Simulation summary

| crystal | symmetry | theory | total magnetic moment per atom [μB/atom] |
|---|---|---|---|
| KBeZn12 | No. 226 | MS2 | 0.00 |
| Li8O(O2)3 | No. 187 | r²SCAN | 0.00 |
| Pb2FeMoO6 | C2/m | r²SCAN+U | 0.00 |
| Ta4ON4 | No. 87 | r²SCAN | 0.00 |